Calculated properties

crystal  space group  system  functional  shortest B-Cu interatomic distance [Å]
Cu  Fm-3m  pair of substitutional tungsten (replacing copper) and interstitial boron atoms, 108-site supercell, pair separation 2.04 Å, 4 common host neighbors, B coordinated by 5 Cu  r2SCAN  1.91